F-terminated amorphous Al₂O₃ (7.2 F nm⁻²), F atom (bonded to Xe) of intact adsorbed XeF2, areal coverage of 0.90 per square nanometer / r2SCAN+rVV10 (remark: one small patch, and a learned potential made the glass; the surface is metastable, as it has a lower form; at best metastable, as a reacted form is lower) / F–Xe bond length 1.93 Å / vertical distance above the highest heavy atom of the adsorbate-free surface 1.8 Å